Simulation summary

[HSE06 on r2SCAN+rVV10 geometries] non-polar orthorhombic (Pbcn) Hf0.5Zr0.5O2 with Sc on 6.25% of the cation sites and W on 3.12% of the cation sites, stress-free, one quasi-random Zr15Hf14Sc2WO64 cell (remark: not checked against measurements): highest occupied electronic level measured from that of the polar Pca2_1 structure, with energies lined up at the anions = -0.37 eV, ΔE_CBM vs polar Pca21 phase (anion alignment) = 0.14 eV
[HSE06 on r2SCAN+rVV10 geometries] tetragonal (P42/nmc) Hf0.5Zr0.5O2 with Ge on 3.12% of the cation sites and Ce on 3.12% of the cation sites, stress-free, one quasi-random Hf15Zr15GeCeO64 cell (remark: not checked against measurements): highest occupied electronic level measured from that of the polar Pca2_1 structure, with energies lined up at the anions = -0.13 eV, ΔE_CBM vs polar Pca21 phase (anion alignment) = 0.08 eV
[HSE06 on r2SCAN+rVV10 geometries] (Ba, W) co-doped monoclinic Hf0.5Zr0.5O2 (P21/c) with 6.25% Ba and 6.25% W on the cation sites, stress-free, one quasi-random Hf14Zr14Ba2W2O64 cell (remark: not checked against measurements): highest occupied electronic level measured from that of the polar Pca2_1 structure, with energies lined up at the anions = -0.02 eV, ΔE_CBM vs polar Pca21 phase (anion alignment) = 0.18 eV